First-principles data

Q: What does ωB97M-V/SMD//B3LYP-D4 give for the wet-etch step in which aqueous OH⁻ breaks the Si-N bond of the SiCN cluster model Si(NH2)3-NHSi(CH3)3 (3 added explicit waters, c(etchant) = 1 mol/L, along the associative path) (remark: this method missed its lab check; the change with temperature is unreliable; ωB97M-V's Si-N barriers are far below those from measured etch rates)?
A: The Gibbs energy barrier at 80 °C (largest rise from the reactants or any minimum reached first) is 83.4 kJ/mol and the log10 of the Eyring rate per bond in s⁻¹ (80 °C, 1 mol/L of etchant) is 0.5.

Q: What does ωB97M-V/SMD//B3LYP-D4 with 12 explicit outer waters give for the aqueous-phase ligand substitution [Cd(H2O)7]²⁺ + HPO4²⁻ → [Cd(HPO4)(H2O)5] + 2 H2O (ligand, in any protonation state: phosphate) (remark: this method missed its lab check; the method's mean absolute error on like measurements is 1.8 log units)?
A: The log10 of the binding constant at 25 °C is 3.9 and the standard Gibbs energy of reaction at 25 °C is -22.4 kJ/mol.

Q: What does rev-vdW-DF2//r²SCAN+rVV10 give for the reaction EtI → C2H5* + I* (EtI = iodoethane) on pristine Mo(110) (slab cell with a surface area of 1.12 nm²) (remark: not checked against measurements)?
A: The reaction energy (from the separated reactants to the adsorbed products) is -3.37 eV.

Q: What does ωB97M-V/SMD//B3LYP-D4 give for the aqueous cleavage of the Si-N bond of Si(OSiH3)(NH2)2-NHSiH3 (a cluster model of silicon oxynitride) by HF with H3O⁺ (3 further explicit waters, etchant at 1 mol/L, its parts already together, an alternative to the lowest path found, associative path) (remark: this method missed its lab check; ωB97M-V's Si-N barriers are far below those from measured etch rates)?
A: The Gibbs energy barrier at 25 °C (largest rise from the reactants or any minimum reached first) is 25.5 kJ/mol.

Q: What does optB88-vdW//rev-vdW-DF2 give for the reaction Ru(Me-amd)2(CO)2(g) + 4 O2(g) → Ru(s) + 4 CO2(g) + 4 HCN(g) + 2 CO(g) + 7 H2(g) (Me-amd: N,N'-dimethylacetamidinate) (remark: this method missed its lab check, putting depositions too far uphill)?
A: The electronic reaction energy is -6.62 eV, the reaction free energy with each gas at 1 bar (200 °C) is -15.93 eV, the reaction free energy with each gas at 1 bar (300 °C) is -17.51 eV and the reaction free energy with each gas at 1 bar (400 °C) is -19.10 eV.

Q: What does r²SCAN+rVV10 give for Y-doped polar orthorhombic (Pca2_1) HfO2 with Y on 6.25% of cation sites, compensating vacancies on 1.56% and uncompensated vacancies on 1.56% of the O sites (stress-free, one Hf30Y2O62 SQS, monodomain, 1 = long axis, 3 = polarization direction with fluorite as the nonpolar reference) (remark: not checked against measurements)?
A: The elastic constant C44 is 91 GPa, the elastic constant C55 is 86 GPa and the elastic constant C66 is 122 GPa.

Task: estimate the rev-vdW-DF2 result for the reaction Si2H6* → SiH3SiH2* + H* on Si-terminated ZrSi2(021) (axes c < a < b) (remark: this method missed its lab check; a pose with a barely broken bond is lower).
Answer: activation barrier from the adsorbed reactant 0.08 eV

Task: estimate the DFT (LDA) result for Mg-doped layered hexagonal ZnO (16.7% of cation sites, layers held flat) (pinned to the wurtzite polymorph's (0001) surface mesh, biaxial in-plane strain of +1%, cation disorder from a single Zn40Mg8O48 SQS) (remark: not checked against measurements).
Answer: lattice constant a 3.227 Å and lattice constant c 4.668 Å